Compound; Case; Method; Remark; Defect-induced initial-state S 2p CLS of a single atom at 3.1 Å from the centre of the defect [eV]; Defect-induced initial-state O 1s CLS of a single atom at 3.2 Å from the centre of the defect [eV]; Defect-induced initial-state O 1s CLS of a single atom at 3.3 Å from the centre of the defect [eV]; Defect-induced initial-state S 2p CLS of a single atom at 3.3 Å from the centre of the defect [eV]; Defect-induced initial-state S 2p CLS of a single atom at 3.4 Å from the centre of the defect [eV]; Defect-induced initial-state O 1s CLS of a single atom at 3.4 Å from the centre of the defect [eV]
amorphous HfO2 on monolayer WS2; "O dangling bond (backed by two Hf) (charge -1; 1.2 Å into the amorphous HfO2 from the interface; nearest its centre are O at 0.0 Å, Hf at 1.9 Å and Hf at 2.0 Å) in a stack"; PBEsol on HSE06+D3(BJ) geometries; "atoms' shifts narrowly missed their lab check; one small model of the interface"; -0.22; -0.21; -0.26; -0.11; -0.12; -0.03